Relaxed structures from a DFT study of ZnO (P63mc); wurtzite structure, in biaxial tension in (10-10)

They can include metastable forms, forms that only their symmetry keeps from distorting, and reference structures, such as a clean host or a free molecule. Many lattices were held, and may come from another functional.

The crystal (ZnO), relaxed in r2SCAN with its biaxial tensile strain held at 0.8% and its other strains free:
{"group": "Cmc2_1", "cell": {"a": 3.266, "b": 5.561, "c": 5.258}, "sites": [["O", "4a", 0, 0.3312, 0.8774], ["Zn", "4a", 0, 0.3326, 0.4996]]}

The crystal (ZnO), relaxed in r2SCAN with its biaxial tensile strain held at 2% and its other strains free:
{"group": "Cmc2_1", "cell": {"a": 3.305, "b": 5.485, "c": 5.321}, "sites": [["O", "4a", 0, 0.3285, 0.8758], ["Zn", "4a", 0, 0.3309, 0.5012]]}

The crystal (ZnO), relaxed in r2SCAN with its biaxial tensile strain held at 4% and its other strains free:
{"group": "Cmc2_1", "cell": {"a": 3.37, "b": 5.365, "c": 5.425}, "sites": [["O", "4a", 0, 0.323, 0.8739], ["Zn", "4a", 0, 0.3296, 0.5031]]}

The crystal (ZnO), relaxed in r2SCAN with its biaxial tensile strain held at 6% and its other strains free:
{"group": "Cmc2_1", "cell": {"a": 3.434, "b": 5.248, "c": 5.53}, "sites": [["O", "4a", 0, 0.319, 0.8723], ["Zn", "4a", 0, 0.3263, 0.5047]]}

The crystal (ZnO), relaxed in r2SCAN with its biaxial tensile strain held at 8% and its other strains free:
{"group": "Cmc2_1", "cell": {"a": 3.499, "b": 5.14, "c": 5.634}, "sites": [["O", "4a", 0, 0.3141, 0.8713], ["Zn", "4a", 0, 0.3248, 0.5057]]}

The crystal (ZnO), relaxed in r2SCAN with its biaxial tensile strain held at 10% and its other strains free:
{"group": "Cmc2_1", "cell": {"a": 3.564, "b": 5.038, "c": 5.738}, "sites": [["O", "4a", 0, 0.1902, 0.1291], ["Zn", "4a", 0, 0.177, 0.4939]]}

The crystal (ZnO), relaxed in r2SCAN with its biaxial tensile strain held at 12% and its other strains free:
{"group": "Cmc2_1", "cell": {"a": 3.629, "b": 4.94, "c": 5.843}, "sites": [["O", "4a", 0, 0.306, 0.8713], ["Zn", "4a", 0, 0.3212, 0.5057]]}

The crystal (ZnO), relaxed in r2SCAN with its biaxial tensile strain held at 16% and its other strains free:
{"group": "Cmc2_1", "cell": {"a": 3.758, "b": 4.818, "c": 6.051}, "sites": [["O", "4a", 0, 0.2929, 0.9081], ["Zn", "4a", 0, 0.3069, 0.4689]]}

The crystal (ZnO), relaxed in r2SCAN with its biaxial tensile strain held at 15% and its other strains free:
{"group": "Cmc2_1", "cell": {"a": 3.726, "b": 4.774, "c": 5.999}, "sites": [["O", "4a", 0, 0.2977, 0.8785], ["Zn", "4a", 0, 0.3123, 0.4985]]}

The crystal (ZnO), relaxed in r2SCAN with its biaxial tensile strain held at 14% and its other strains free:
{"group": "Cmc2_1", "cell": {"a": 3.694, "b": 4.833, "c": 5.947}, "sites": [["O", "4a", 0, 0.3011, 0.875], ["Zn", "4a", 0, 0.3161, 0.502]]}

The crystal (ZnO), relaxed in PBEsol with its biaxial tensile strain held at 0.8% and its other strains free:
{"group": "Cmc2_1", "cell": {"a": 3.257, "b": 5.546, "c": 5.259}, "sites": [["O", "4a", 0, 0.3313, 0.8769], ["Zn", "4a", 0, 0.3324, 0.5001]]}

The crystal (ZnO), relaxed in PBEsol with its biaxial tensile strain held at 2% and its other strains free:
{"group": "Cmc2_1", "cell": {"a": 3.296, "b": 5.471, "c": 5.321}, "sites": [["O", "4a", 0, 0.3283, 0.8754], ["Zn", "4a", 0, 0.3311, 0.5016]]}

The crystal (ZnO), relaxed in PBEsol with its biaxial tensile strain held at 4% and its other strains free:
{"group": "Cmc2_1", "cell": {"a": 3.36, "b": 5.35, "c": 5.426}, "sites": [["O", "4a", 0, 0.1767, 0.1266], ["Zn", "4a", 0, 0.1711, 0.4964]]}

The crystal (ZnO), relaxed in PBEsol with its biaxial tensile strain held at 6% and its other strains free:
{"group": "Cmc2_1", "cell": {"a": 3.425, "b": 5.232, "c": 5.53}, "sites": [["O", "4a", 0, 0.3181, 0.8718], ["Zn", "4a", 0, 0.327, 0.5052]]}

The crystal (ZnO), relaxed in PBEsol with its biaxial tensile strain held at 8% and its other strains free:
{"group": "Cmc2_1", "cell": {"a": 3.49, "b": 5.125, "c": 5.634}, "sites": [["O", "4a", 0, 0.3136, 0.871], ["Zn", "4a", 0, 0.325, 0.506]]}

The crystal (ZnO), relaxed in PBEsol with its biaxial tensile strain held at 10% and its other strains free:
{"group": "Cmc2_1", "cell": {"a": 3.554, "b": 5.021, "c": 5.739}, "sites": [["O", "4a", 0, 0.1907, 0.1297], ["Zn", "4a", 0, 0.1767, 0.4933]]}

The crystal (ZnO), relaxed in PBEsol with its biaxial tensile strain held at 12% and its other strains free:
{"group": "Cmc2_1", "cell": {"a": 3.619, "b": 4.924, "c": 5.843}, "sites": [["O", "4a", 0, 0.3058, 0.8705], ["Zn", "4a", 0, 0.3215, 0.5065]]}

The crystal (ZnO), relaxed in PBEsol with its biaxial tensile strain held at 14% and its other strains free:
{"group": "Cmc2_1", "cell": {"a": 3.684, "b": 4.814, "c": 5.947}, "sites": [["O", "4a", 0, 0.1994, 0.3735], ["Zn", "4a", 0, 0.183, 0.0035]]}

The crystal (ZnO), relaxed in PBEsol with its biaxial tensile strain held at 16% and its other strains free:
{"group": "Cmc2_1", "cell": {"a": 3.748, "b": 4.718, "c": 6.052}, "sites": [["O", "4a", 0, 0.2084, 0.1077], ["Zn", "4a", 0, 0.1939, 0.5153]]}

The crystal (ZnO), relaxed in PBEsol with its biaxial tensile strain held at 15.5% and its other strains free:
{"group": "Cmc2_1", "cell": {"a": 3.732, "b": 4.71, "c": 6.026}, "sites": [["O", "4a", 0, 0.2944, 0.8806], ["Zn", "4a", 0, 0.3092, 0.4964]]}

The crystal (ZnO), relaxed in PBEsol with its biaxial tensile strain held at 15.25% and its other strains free:
{"group": "Cmc2_1", "cell": {"a": 3.724, "b": 4.732, "c": 6.013}, "sites": [["O", "4a", 0, 0.2962, 0.8774], ["Zn", "4a", 0, 0.3118, 0.4996]]}

The crystal (ZnO), relaxed in PBEsol with its biaxial tensile strain held at 15% and its other strains free:
{"group": "Cmc2_1", "cell": {"a": 3.716, "b": 4.749, "c": 6.0}, "sites": [["O", "4a", 0, 0.297, 0.877], ["Zn", "4a", 0, 0.3128, 0.5]]}

The crystal (ZnO), relaxed in PBEsol with its biaxial tensile strain held at 14.59% and its other strains free:
{"group": "Cmc2_1", "cell": {"a": 3.703, "b": 4.774, "c": 5.978}, "sites": [["O", "4a", 0, 0.2985, 0.8751], ["Zn", "4a", 0, 0.3147, 0.5019]]}

The crystal (ZnO), relaxed in RPBE with its biaxial tensile strain held at 0.8% and its other strains free:
{"group": "Cmc2_1", "cell": {"a": 3.346, "b": 5.705, "c": 5.398}, "sites": [["O", "4a", 0, 0.3316, 0.8773], ["Zn", "4a", 0, 0.3327, 0.4997]]}

The crystal (ZnO), relaxed in RPBE with its biaxial tensile strain held at 2% and its other strains free:
{"group": "Cmc2_1", "cell": {"a": 3.386, "b": 5.641, "c": 5.463}, "sites": [["O", "4a", 0, 0.3289, 0.8761], ["Zn", "4a", 0, 0.3318, 0.5009]]}

The crystal (ZnO), relaxed in RPBE with its biaxial tensile strain held at 4% and its other strains free:
{"group": "Cmc2_1", "cell": {"a": 3.453, "b": 5.538, "c": 5.57}, "sites": [["O", "4a", 0, 0.1753, 0.3746], ["Zn", "4a", 0, 0.1696, 0.0024]]}

The crystal (ZnO), relaxed in RPBE with its biaxial tensile strain held at 6% and its other strains free:
{"group": "Cmc2_1", "cell": {"a": 3.519, "b": 5.44, "c": 5.677}, "sites": [["O", "4a", 0, 0.1791, 0.3737], ["Zn", "4a", 0, 0.1709, 0.0033]]}

The crystal (ZnO), relaxed in RPBE with its biaxial tensile strain held at 8% and its other strains free:
{"group": "Cmc2_1", "cell": {"a": 3.585, "b": 5.35, "c": 5.784}, "sites": [["O", "4a", 0, 0.3174, 0.8735], ["Zn", "4a", 0, 0.3282, 0.5035]]}

The crystal (ZnO), relaxed in RPBE with its biaxial tensile strain held at 10% and its other strains free:
{"group": "Cmc2_1", "cell": {"a": 3.652, "b": 5.269, "c": 5.891}, "sites": [["O", "4a", 0, 0.1858, 0.3739], ["Zn", "4a", 0, 0.1725, 0.0031]]}

The crystal (ZnO), relaxed in RPBE with its biaxial tensile strain held at 14% and its other strains free:
{"group": "Cmc2_1", "cell": {"a": 3.785, "b": 5.257, "c": 6.105}, "sites": [["O", "4a", 0, 0.1925, 0.4197], ["Zn", "4a", 0, 0.1803, 0.9573]]}

The crystal (ZnO), relaxed in RPBE with its biaxial tensile strain held at 13% and its other strains free:
{"group": "Cmc2_1", "cell": {"a": 3.751, "b": 5.188, "c": 6.052}, "sites": [["O", "4a", 0, 0.309, 0.8875], ["Zn", "4a", 0, 0.3219, 0.4895]]}

The crystal (ZnO), relaxed in RPBE with its biaxial tensile strain held at 12.5% and its other strains free:
{"group": "Cmc2_1", "cell": {"a": 3.735, "b": 5.193, "c": 6.025}, "sites": [["O", "4a", 0, 0.1897, 0.3816], ["Zn", "4a", 0, 0.1761, 0.9954]]}

The crystal (ZnO), relaxed in RPBE with its biaxial tensile strain held at 12% and its other strains free:
{"group": "Cmc2_1", "cell": {"a": 3.718, "b": 5.207, "c": 5.998}, "sites": [["O", "4a", 0, 0.1889, 0.1209], ["Zn", "4a", 0, 0.1748, 0.5021]]}
